Calculated properties

Task: estimate the PBEsol result for Ti3CrN4(010) (C2/m, monoclinic) (thickness t = 7.4 Å).
Answer: surface energy γ 2.78 J m⁻²